Crystal, System, Method, Remark, Result
SiO2/4H-SiC structure (polar faces) after nitridation, C atom (bonded to 1 O at 1.57 Å and 3 Si at 1.92 to 2.00 Å; 2.0 Å from the defect's centre; 0.8 Å into the 4H-SiC from the interface at the C face (000-1) of 4H-SiC) at interstitial H (charge +1; 0.8 Å into the amorphous SiO2 from the interface at the C face (000-1) of 4H-SiC) in a stack, r2SCAN ΔSCF on HSE06 geometries, atoms' shifts narrowly missed their lab check; one small model of the interface, ΔEB(C 1s) relative to the mean EB inside the 4H-SiC without the defect 3.27 eV
pristine Ru(0001), "C atom (in CH3; bonded to 3 H, and to 3 Ru of the surface) of reacted AlMe2(OiPr) (split into C4H10AlO (on Ru) and CH3 (on Ru)), surface coverage 0.99 nm⁻²", r2SCAN ΔSCF on r2SCAN+rVV10 geometries, not checked against measurements; other products may be lower, "C 1s CLS (reference: C bonded to 3 H and Al in gas-phase Al(CH3)2(OiPr), work function φ of the adsorbate-free surface added) -0.34 eV; initial-state part of the C 1s shift (relative to C bonded to 3 H and Al in gaseous AlMe2(OiPr), after adding the adsorbate-free surface's work function) 2.91 eV; final-state (screening) part of the C 1s shift (relative to C bonded to 3 H and Al in gaseous AlMe2(OiPr), after adding the adsorbate-free surface's work function) -3.25 eV"
α-cristobalite SiO2(101) surface with 4.9 single silanol groups per nm², "C atom (bonded to H, 2 C and Y; one of 15 alike) of intact adsorbed YCp3, surface coverage 0.61 nm⁻²", HSE06 ΔSCF on r2SCAN+rVV10 geometries, not checked against measurements, "core-level C 1s binding-energy shift (relative to C bonded to H, 2 C and Y in gaseous YCp3) -0.54 eV"
clean AlN(10-10) surface, "C atom (in C2H6N; bonded to 3 H and N; C-N 1.47 Å) of the adsorbed product of the step Hf(NMe2)4 → Hf(NMe2)3* + NMe2*, surface coverage 1.08 nm⁻²", r2SCAN ΔSCF on r2SCAN+rVV10 geometries, not checked against measurements; the product may have lower forms, "ΔEB(C 1s) vs. C bonded to 3 H and 1 N in Hf(NMe2)4(g) -1.02 eV; initial-state (IS) shift of the C 1s core-electron binding energy from that of C attached to 3 H and N in gaseous Hf[N(CH₃)₂]₄ 0.20 eV; C 1s BE shift, final-state part (ref. C bonded to 3 H and N in TDMAH gas) -1.22 eV"